Formula	Space group	Functional	Energy change on substituting a proton for a hole [eV]
InO6Y3	R-3	derived from the study of a defect (r2SCAN, against HSE06's band edges), and from the study of self-trapping (r2SCAN, with the carrier's self-interaction removed)	-1.31